Simulation summary

LAK on r²SCAN geometries predicts that a Zn atom (bonded to 4 O; 3.45 Å from the defect) at interstitial H (charge -1; as a hydroxyl; nearest metals Zn at 2.6 Å, In at 2.6 Å, In at 2.9 Å, In at 2.9 Å and In at 3.0 Å) in amorphous In-Ga-Zn-O (In:Ga:Zn = 2:1:2) (remark: such values missed their lab check; a learned potential made the glass; it may ionize in a larger cell; metals trap two of the electrons, and in HSE06 such forms are almost never as stable as charge +1) has a ⁶⁷Zn C_Q of 23.0 MHz.
r2SCAN gives Os incorporated on the Si sublattice in RhSi (rhodium silicide) (Pnma) (chemical potentials bounded by the elemental phases or spontaneous vacancy formation, competing compounds not considered) (remark: not checked against measurements) a defect formation energy of dissolved Os, Rh-rich chemical potentials, bulk Os reference of 2.77 eV and a defect formation energy of dissolved Os, Si-rich chemical potentials, bulk Os reference of 4.46 eV.
DD-RSH-CAM predicts that Ru incorporated on the Sb sublattice in orthorhombic Sb2Se3 (Wyckoff position 4c, coordinated by 5 Se at an average distance of 2.84 Å) (remark: this charge state isn't settled) has a minimum Ru–Se interatomic distance in charge state -1 of 2.38 angstrom and an off-centre displacement of the Ru atom at charge -1 of 0.26 angstrom.
HSE06+D3(BJ)//r²SCAN+rVV10 gives a 4-atom Nb cluster on monolayer MoTe2 (lowest form found, unreacted with the surface) (remark: the same calculation in r2SCAN+rVV10 missed its lab check; rests on an intact structure that is metastable against reacting with the surface) an energy gain per atom on clustering of isolated adatoms (positive if clustering is favorable) of 1.68 eV and a dissociation energy into adsorbed 2-atom and 2-atom clusters of 4.07 eV.
r2SCAN gives copper on the gallium sublattice at the Ga-core Lomer dislocation in GaP (gallium phosphide) (F-43m) (Burgers vector 1/2⟨110⟩, line along ⟨110⟩, glide plane (001), core structure: 5/7 ring, one defect per 15.4 Å of line) (remark: the crystal between the cell's cores is strongly sheared) a Cu nearest-neighbour distance at the dislocation core (q = -1) of 2.26 angstrom, a Löwdin atomic charge of Cu at the dislocation core (defect charge state -1) of 0.83 e, a Hirshfeld-projected atomic moment of copper at the dislocation core for defect charge -1 of 0.24 μB, a distance of the lowest-energy site from the dislocation core centre, charge state -1 of 8.8 angstrom and an excess Voronoi volume of its most stable site in the clean dislocation core, for charge state -1 of 1.3 %.
HISS predicts that Se incorporated on the As sublattice complexed with an As monovacancy in ZB GaAs (net spin moment: 1 μB for charge +1, 0 μB for charge 0) (remark: one charge is never the lowest (negative U); such values missed their lab check) has a structural relaxation energy of the q = 0 state from the atomic positions of the q = +1 state of 0.48 eV.
RPBE predicts that Pd at the (20-21)[1-210] symmetric tilt grain boundary of hcp Ru (one solute per 0.72 nm² of boundary area) (remark: only its sign in r2SCAN was checked against measurements) has a Rice-Wang change in work of separation per solute atom, solute left in its as-cleaved position (negative if embrittling) of -0.54 eV.
rev-vdW-DF2 predicts that H(ads) on Ir(111) precovered with C5H5 at 2.5 groups/nm² (surface cell area 1.61 nm²) (remark: this method missed its lab check on clean surfaces; the clean surface's cell may differ in width) has a ΔE_ads relative to the clean surface (positive = weaker adsorption) of 0.04 eV.
RPBE//rev-vdW-DF2 predicts that the reaction Si2Cl6* → 2 SiCl3* on Si-terminated IrSi(011) (axes b < a < c) precovered with 7.6 Si per nm² (surface cell area 1.57 nm²) (remark: only an estimate, as no saddle converged; the reactant is unbound in this method, so this means little) has an activation energy (Ea) relative to the adsorbed reactant state of 1.36 eV.
PBEsol on r²SCAN geometries gives Pd on N's site in W2N (I41/amd) (remark: not checked against measurements; the host's order may not be its lowest) a Pd impurity formation energy, referenced to bulk Pd and N2 of 6.47 eV.
HSE06 ΔSCF on r²SCAN+rVV10 geometries gives a C atom (in C2H6N; bonded to 3 H and N; one of 2 alike) of the adsorbed product of the step Ta(NMe2)5 → Ta(NMe2)4* + NMe2* on clean (-111) face of HfO2 in the monoclinic phase (adsorption density 0.76 nm⁻²) (remark: its lab check passed, but had no case like this; the product may have lower forms) a C 1s BE (vs. E_vac of the adsorbate-free surface, one-point calibration to experiment) of 290.09 eV.
HSE06 gives N on O's site next to Ti on Zr's site in monoclinic ZrO2 (P21/c) (in its lowest form at each charge) (remark: the supercell may bias an open shell's anisotropy; its two charges lie on unlike sites or axes; a charge isn't stable at this strain; not checked against measurements) a CTL (+2/-1) referenced to the valence band edge, cell volume changed hydrostatically by +1.5% of 2.039 eV and a thermodynamic transition level ε(+2/-1) relative to the valence band maximum under +2% biaxial strain in the (001) plane of 2.010 eV.
r²SCAN on HSE06 geometries gives Ca incorporated on the Al sublattice complexed with Hf incorporated on the Al sublattice in wurtzite AlN (charge +1, spin 1/2, about C1 symmetry, nucleus: Al with 4 N at 1.85 to 1.90 Å, 1.9 Å from the atom with the most spin, the higher in isotropic coupling's size of 2 such) (remark: the isotropic part lacks core polarization) an isotropic hyperfine parameter a for ²⁷Al of -26.5 MHz and an axial part b of the aluminum-27 hyperfine interaction (A∥ = A_iso + 2b) of 0.55 MHz.
r²SCAN + T-matrix predicts that a Fe interstitial defect in Si-I (q = +1, spin state 2S = 3) (remark: not checked against measurements; leaves out scattering by the defect's spin or reorientation; rough, as its electronic state depends on the k-points) has a lowest resonant phonon-scattering frequency, sharp or broad, from the scattering phase shifts of 2.6 THz.
LAK on r²SCAN geometries predicts that an O atom (bonded to 2 In and 1 Zn; 2.98 Å from the defect) at an O vacancy holding one H (charge -1; as H on metal; the missing O was bonded to 4 In; nearest metals In at 1.7 Å, In at 2.4 Å, In at 2.5 Å, In at 2.5 Å and Zn at 2.8 Å) in a-InZnO (In:Zn = 2:1) (remark: such values missed their lab check; a learned potential made the glass; it may ionize in a larger cell; metals trap two of the electrons, and in HSE06 such forms are almost never as stable as charge +1; includes a lasting rearrangement of the glass) has a NQCC C_Q for ¹⁷O of 4.48 MHz.
r²SCAN+rVV10 predicts that the band of the torsion of OH bonded to Si (mixed with the bend of OH bonded to Hf and Si; one mode per cell) at the reacting site after the step O-H* + HfCl4 → O-HfCl3* + HCl on 4H-SiC(0001), with one OH on each top Si atom (1.0 nm² cell) (remark: an idealized termination; the product may have lower forms) has a vibrational frequency in the harmonic approximation of 643 cm⁻¹.
r2SCAN predicts that an O vacancy with added H near the interface of Al2O3 on GaN(0001) (1.1 Å into the amorphous Al2O3 from interface 2, the N face, (000-1), of GaN against Al2O3) (remark: one site in one model; the passivant doesn't stay bonded at the defect; the defect moves or rebonds away from this site; its depth differs with its charge; this method missed its lab check) has an O-H bond distance, charge state +3 of 0.995 angstrom, a harmonic O–H stretching wavenumber in charge state +3 of 3147 cm⁻¹, an anharmonic O-H stretch vibration wavenumber, q = +3 of 2799 cm⁻¹, a harmonic O-D stretch wavenumber at charge state +3 of 2291 cm⁻¹ and an anharmonic O-D LVM wavenumber, q = +3 of 2110 cm⁻¹.
r²SCAN molecular dynamics gives the recoil ejection of GeBr2 from the surface of p(2×2)-reconstructed Ge(100) slab (initially adsorbate-free, tilted dimers) with Br added at a surface density of 12.5 nm⁻² (one run with GeBr2 recoiling as a unit at an initial 3.29 eV along the outward normal, bound to the surface by 2 Ge–Ge bonds, its Ge starting 1.57 Å below the uppermost atom, 1.28 nm² supercell at 0 K) a spin magnetic moment within the atom-centered spheres of the GeBr2 at 410.79 fs into the trajectory of 0.02 μB, a spin magnetic moment within the atom-centered spheres of the GeBr2 at 500.79 fs into the trajectory of 0.00 μB, a spin magnetic moment within the atom-centered spheres of the GeBr2 at 590.79 fs into the trajectory of 0.00 μB and a spin magnetic moment within the atom-centered spheres of the GeBr2 at 686.79 fs into the trajectory of 0.00 μB.
r²SCAN with HSE06 band edges gives S incorporated on the As sublattice in InAl3As4 (indium aluminum arsenide) (P-43m) (alloy with ordered site occupancies) (remark: a charge may not be stable; a further charge may be stable; this method missed its lab check) a highest stable charge state of 1 e and a lowest stable charge state of -1 e.
RPBE on rescaled rev-vdW-DF2 geometries predicts that Rh in place of one Ru atom 2.2 Å below the Ru/Si-terminated CsCl-type RuSi(110) surface (remark: the same calculation in rev-vdW-DF2 missed its lab check on pure metals) has a Rh_Ru defect formation energy with chemical potentials from solid Rh and solid Ru of -0.23 eV and an energy of the impurity at this site relative to the same kind of site 4.2 Å deep (negative means more stable here) of -0.15 eV.
HSE06 gives Tc incorporated on the Ga sublattice in InGaZnO4 (indium gallium zinc oxide) (P2/m) (Ga and Zn arranged in rows, 0 charge state, total spin 2, symmetry close to Cs) a summed spin population Σρ(Ga) of 0.03 electrons, a summed spin population Σρ(In) of 0.01 electrons, a summed spin population Σρ(O) of 0.68 electrons, a summed spin population Σρ(Tc) of 3.22 electrons and a summed spin population Σρ(Zn) of 0.05 electrons.
PBEsol ΔSCF on r²SCAN+rVV10 geometries gives a surface W atom (bonded to 2 O and 10 W, and to C of the adsorbate; 1.1 Å below the adsorbate-free surface's top heavy atom) beside the adsorbed product of the step InMe3 → InMe2* + Me* on half-monolayer (2×1) phase of O in triply coordinated sites on W(110) (adsorption density 0.88 nm⁻²) (remark: its lab check passed, but had no case like this; the product may have lower forms) a W 4f7/2 BE (vs. EF, one-point calibration to experiment) of 31.84 eV and a ΔBE(W 4f7/2) vs. the substrate peak of 0.44 eV.
r²SCAN with HSE06 band edges predicts that Rh on B's site in zinc-blende BP (F-43m) (remark: less sure for a partly filled d or f shell) has a transition level ε(2+/1+) measured from the VBM of 0.34 eV and a transition level ε(2+/1+) measured down from the CBM of 1.62 eV.
r2SCAN predicts that InGaZnO4 (R3m) with Br on 6.25% of the O sites (3.1×10²¹ cm⁻³) (crystal with Ga and Zn in separate layers, periodic array of neutral dopants, site beside 1 Ga and 3 Zn, at the undoped r2SCAN lattice, site symmetry 3m, no spin-orbit coupling) (remark: the same calculation in HSE06 missed its lab check; the structure may be peculiar to so small a cell) has a theoretical change in Eg with doping (host-like valence edge to host-like conduction edge) of 0.242 eV.